First-principles data

half-monolayer (2×1) phase of O in triply coordinated sites on Mo(110), N atom (bonded to 2 H and C, and to Mo of the surface) of intact adsorbed BuNH2, areal coverage of 0.89 per square nanometer by r²SCAN on r²SCAN+rVV10 geometries → ground-state q_Bader(N) -1.20 e, Bader charge of N with the core hole (hole charge included) -1.28 e, number of electrons gained by the adsorbate on core-hole formation from Bader analysis, which overestimates the charge transfer 0.35
(NH2 + H)/AlN(10-10) (one Al-NH2 bond per top Al, one N-H bond per top N), surface N atom (bonded to 2 H and Al, and to Al of the adsorbate; donating an H bond to N; level with the adsorbate-free surface's top heavy atom) beside the adsorbed product of the step N-H* + N-AlEt2* → (N)2AlEt* + C2H6 (earlier: AlEt3 monomer binds at N-H and loses Et as C2H6), areal coverage of 1.08 per square nanometer by r²SCAN on r²SCAN+rVV10 geometries (remark: the product may have lower forms) → ground-state q_Bader(N) -1.73 e, Bader charge of N with the core hole (hole charge included) -1.48 e
amorphous Al2O3 bearing 7.2 fluorine atoms per square nanometer, N atom (bonded to 2 C and Si, and to Al of the surface) of intact adsorbed SiMe3(NMe2), areal coverage of 0.90 per square nanometer by r²SCAN on r²SCAN+rVV10 geometries (remark: one small patch, and a learned potential made the glass; the surface is metastable, as it has a lower form; a bond of the surface opens) → ground-state q_Bader(N) -1.55 e, Bader charge of N with the core hole (hole charge included) -1.35 e, number of electrons gained by the adsorbate on core-hole formation from Bader analysis, which overestimates the charge transfer 0.11
a-Si3N4 surface at coverages of 4.3 nm⁻² for NH2 and 4.3 nm⁻² for NH, surface N atom (bonded to 2 H, and to C of the adsorbate; 0.9 Å above the adsorbate-free surface's top heavy atom) beside reacted CO2 (turned into CH2NO2 (with NH2 from the slab, on Si)), areal coverage of 0.86 per square nanometer by r²SCAN on r²SCAN+rVV10 geometries (remark: one small patch, and a learned potential made the glass; the surface is metastable, as it has a lower form; other products may be lower) → ground-state q_Bader(N) -1.32 e, Bader charge of N with the core hole (hole charge included) -1.28 e